DFT (r2SCAN) gives Rb₂RhF₈ (space group C2/m, #12) a distance to the valence top of the other spin of 0.01 eV.